scalar-relativistic r2SCAN gives an isolated system of one neutral nitrogen atom and one neutral tungsten atom (lowest electronic state found, spin-unrestricted) an expectation value of S² (0.5 Å apart) of 0.75, an expectation value of S² (0.6 Å apart) of 0.75, an expectation value of S² (0.7 Å apart) of 0.83, an expectation value of S² (0.8 Å apart) of 0.92, an expectation value of S² (0.9 Å apart) of 3.76 and an expectation value of S² (1 Å apart) of 3.76.
r2SCAN gives an O atom (bonded to 3 In and 1 Zn; 3.10 Å from the defect) at an O vacancy holding one H (charge +1; as H on metal; the missing O was bonded to 1 In, 1 Ga and 1 Zn; nearest metals Ga at 1.5 Å, Zn at 2.4 Å, In at 3.3 Å, Zn at 3.4 Å and Zn at 3.4 Å) in reduced-density amorphous InGaZnO4 (ρ = 5.24 g cm⁻³) (remark: not checked against measurements; a learned potential made the glass; without the cell's charged background, about 0.2 eV higher per unit of positive charge; with the core hole its sign may differ) an initial-state O 1s binding-energy shift (relative to its element's mean in the defect-free film) of 0.09 eV and an initial-state O 1s binding-energy shift (relative to the same atom without the defect) of -0.14 eV.
scalar-relativistic r2SCAN predicts that an isolated pair of neutral Sb and Cs atoms (lowest electronic state found, classical scattering by the repulsive part of the potential, Sb striking Cs at rest, by laboratory energy) (remark: not checked against measurements) has a nuclear stopping cross section (at 192 eV) of 601 eV Å², a nuclear stopping cross section (at 575 eV) of 1120 eV Å², a nuclear stopping cross section (at 1916 eV) of 2070 eV Å² and a nuclear stopping cross section (at 5748 eV) of 3280 eV Å².
r2SCAN+rVV10//rev-vdW-DF2 predicts that HN(CH3)2(ads) → N(CH3)2(ads) + H(ads) on Si-terminated Mo5Si3(110) (remark: not checked against measurements) has a reaction energy (each species adsorbed separately) of -0.78 eV.